Simulation summary

Q: What does PBE+D3(BJ) give for SnF2Br2 in Cmmm, orthorhombic?
A: The CBM effective mass is 0.39 m0.

Task: estimate the PBEsol result for NaBCl4 in Cmcm, orthorhombic.
Answer: CBM effective mass 0.45 m0

Q: What does PBE give for GaInN2 in Cm, monoclinic (remark: doubtful: the gap is so narrow that the bands may be inverted)?
A: The CBM effective mass is 0.04 m0.

Task: estimate the r²SCAN+D3(BJ) result for RbBSe3 in P21/c (+1.6% biaxial strain in the (100) plane, other dimensions held).
Answer: CBM effective mass 1.02 m0

Q: What does vdW-DF-cx give for PbFCl-type YOCl?
A: The CBM effective mass is 0.57 m0.

In the lab, unstrained TiO2 (anatase, I41/amd) shows an electron mass of 1 m_e (approximate).
Q: What does PBEsol give for TiO2 in Fd-3m (+2.4% biaxial strain in the (001) plane)?
A: The CBM effective mass is 0.96 m0.

Q: What does PBE give for CaTiO3 in Pm-3m, cubic (fixed CaSnO3 cell)?
A: The CBM effective mass is 0.65 m0.

Q: What does PBEsol give for Cu2InAlTe4 in I-4, tetragonal (-2.4% uniaxial deformation along [110])?
A: The CBM effective mass is 0.06 m0.

Q: What does PBEsol give for SnSi3C4 in Amm2 (+0.8% uniaxial strain along [100])?
A: The CBM effective mass is 0.29 m0.

Q: What does PBEsol give for Li2AuCl3 in P-3m1, trigonal?
A: The CBM effective mass is 0.46 m0.

Task: estimate the PBEsol result for MgCd2ZnTe4 in Pm (at 1.5 GPa).
Answer: CBM effective mass 0.10 m0

Q: What does PBEsol give for a two-dimensional (2D) nanosheet of PtSe2?
A: The CBM effective mass is 0.27 m0.

Q: What does PBE give for a sheet of Mo2S3Se (+1% biaxial strain in its plane)?
A: The CBM effective mass is 0.46 m0.

Q: What does r²SCAN+D3(BJ) give for GaB3N4 in C2/m, monoclinic?
A: The CBM effective mass is 0.69 m0.

Task: estimate the rev-vdW-DF2 result for Mo4SeTe7 in Pm, monoclinic (+3% biaxial strain in (001), no Poisson relaxation).
Answer: CBM effective mass 0.75 m0

Q: What does LDA give for Hf3ZrO8 in Amm2?
A: The CBM effective mass is 0.82 m0.

In the lab, unstrained AlSb (zincblende, F-43m) shows an electron mass of 0.39 m_e.
Q: What does MS2 give for wurtzite AlSb ((0001) in-plane biaxial strain of +2.25%)?
A: The CBM effective mass is 0.16 m0.

Q: What does PBEsol give for AgLi3H8N4 in I-4, tetragonal ((001) in-plane biaxial strain of +1.5%)?
A: The CBM effective mass is 0.51 m0.

Task: estimate the r²SCAN result for In4Al3P3As4 in R3m, rhombohedral.
Answer: CBM effective mass 0.09 m0

Q: What does r²SCAN+D3(BJ) give for WMoS2Se2 in P-6m2, hexagonal?
A: The CBM effective mass is 0.59 m0.

Q: What does PBEsol give for YPaO4 in I41/amd, tetragonal ((001) in-plane biaxial strain of +4.5%)?
A: The CBM effective mass is 2.44 m0.

Q: What does PBEsol give for BaSrHf2O6 in Fm-3m?
A: The CBM effective mass is 0.46 m0.

Task: estimate the PBEsol result for Li2NbBiO6 in R3, rhombohedral (-1.5% biaxial strain in (0001), no Poisson relaxation).
Answer: CBM effective mass 0.60 m0

Task: estimate the LDA result for Al2PSb in P3m1, trigonal.
Answer: CBM effective mass 0.17 m0